DFT results

Task: estimate the TPSSh result for In4Al2P2Sb3As (Pm) (remark: doubtful: it includes the strain energy of another functional's geometry).
Answer: In$_2$AlPAs$_2$–In$_2$AlPSb$_2$ mixing energy (Pm endmembers as reference) 4.050 meV/atom